Computed values

Sn4Bi2P [R-3m] by MACE-MPA-0 (machine-learned potential) => formation energy 0.06 eV/atom
NiSn₃ [P6₃/m, hexagonal] by HSE06 hybrid DFT (remark: doubtful: it includes the strain energy of another functional's geometry) => formation energy -0.01 eV/atom
AgAuS₂ [P2₁/c, monoclinic] by r2SCAN meta-GGA => formation energy -0.14 eV/atom
ZrSc₇Si [Fmm2, orthorhombic] by MS-B86bl (remark: doubtful: it includes the strain energy of another functional's geometry) => formation energy -0.08 eV/atom
Ba₆Mg₂In [Fmmm, orthorhombic] by GGA-PBEsol => formation energy -0.15 eV/atom
Sn3Ge2S2Se8 [Cm], sheet, 1 layer by rVV10 => formation energy -0.13 eV/atom
Sr₂Te₅Se [Cmm2, orthorhombic] by HSE06 hybrid DFT => formation energy -0.90 eV/atom
TiVWMn [F4̄3m, cubic] by HSE06 hybrid DFT (remark: doubtful: it includes the strain energy of another functional's geometry) => formation energy 0.38 eV/atom
MoRhP [Pnma] by r2SCAN meta-GGA => formation energy -0.64 eV/atom
Ca3LaPt2Si2 [Pm] by PET-OMAD-S (machine-learned potential) => formation energy -0.84 eV/atom
CsVSSe₂ [P1̄, triclinic] by r2SCAN+rVV10 (remark: doubtful: it includes the strain energy of another functional's geometry) => formation energy -1.15 eV/atom
ZrSn3S4Se4 [C2/m] by DFT-LDA (remark: doubtful: it includes the strain energy of another functional's geometry) => formation energy -0.61 eV/atom
NbW₂Mo₃ [Cmmm, orthorhombic] by PET-MAD-S 1.6 (machine-learned potential) => formation energy -0.03 eV/atom
TaMo₆ [R3̄m, rhombohedral] by DFT-LDA (remark: doubtful: it includes the strain energy of another functional's geometry) => formation energy -0.06 eV/atom
SrPt2ZnGe [I-4m2] by GGA-PBEsol => formation energy -0.69 eV/atom
MnFe₂CoNi₂ [P4/mmm, tetragonal] by MACE-MPA-0 (machine-learned potential) => formation energy -0.01 eV/atom
Zr₂TiO₆ [P4₂/mnm, tetragonal] by OFR2 (remark: doubtful: it includes the strain energy of another functional's geometry) => formation energy -3.38 eV/atom
CrIr₃ [P6₃/mmc, hexagonal] by SCAN+rVV10 => formation energy -0.27 eV/atom
Cu₄Sn₃Pb₅ [P4̄3m, cubic] by r2SCAN meta-GGA => formation energy 0.15 eV/atom
Ba3La2Y2O9 [R3] by GGA-PBEsol => formation energy -3.23 eV/atom
Pt3PdCo2Si6 [Pmm2] by PET-OMat-S (machine-learned potential) => formation energy -0.52 eV/atom
La3Pd2CuIn3 [P-62m] by PET-OMAD-S (machine-learned potential) => formation energy -0.71 eV/atom
Ba₂AuCuAs₂ [P6̄m2, hexagonal] by SG4 (remark: doubtful: it includes the strain energy of another functional's geometry) => formation energy -0.81 eV/atom
BaAgF₆ [R3̄m, rhombohedral] by GGA-PBEsol => formation energy -2.06 eV/atom
V5W2Cr [I4/mmm] by HSE06 hybrid DFT (remark: doubtful: it includes the strain energy of another functional's geometry) => formation energy 0.09 eV/atom
Ga₂PSb [Pmn2₁, orthorhombic] by PBEsol+D3(BJ) => formation energy -0.15 eV/atom
HfZr₄SSe₉ [Cm, monoclinic] by DFT-LDA (remark: doubtful: it includes the strain energy of another functional's geometry) => formation energy -1.43 eV/atom
Ga3AlN2As2 [Cm] by GGA-PBEsol => formation energy -0.23 eV/atom
Al₈AsP₃Sb₄ [R3̄m, rhombohedral] by PET-MAD-S 1.6 (machine-learned potential) => formation energy -0.15 eV/atom
Y4Hf2ZrO12 [P1] by r2SCAN+rVV10 (remark: doubtful: it includes the strain energy of another functional's geometry) => formation energy -4.00 eV/atom
Ta2WS5Se [Cm] by r2SCAN+D3(BJ) => formation energy -1.12 eV/atom
NbB3 [C2/c] by rev-vdW-DF2 => formation energy -0.50 eV/atom